r²SCAN run on Mg3Ta4O12F2 (C2/c) finished: bulk modulus K = 143 GPa
r²SCAN run on Mg3S2O12Se (I41/amd) finished: bulk modulus K = 98 GPa
r²SCAN run on Ta11AuLu4O36 (P-1) finished: bulk modulus K = 154 GPa
r²SCAN run on Zn3Pt3NiTi (Pm) finished: bulk modulus K = 186 GPa